Mo2Co3Pt (P-6m2) by AM05 → net magnetic moment 0.47 μB per atom
alpha-B (R3̄m), +2.25% [112̄0] uniaxial strain, lateral dimensions fixed by DFT (r2SCAN) → energy relative to the unstrained cell 4.868 meV/atom, uniaxial stress, positive in tension 9.170 GPa
hexagonal Si₂Y, +1.2% shear, axes [0001] and [11̄00] by SevenNet-0 (machine-learned potential) → energy relative to the unstrained cell 0.183 meV/atom, shear stress 0.254 GPa
LiNaS (P4₂/mmc) by optB86b-vdW → volume 19.7 Å³ per atom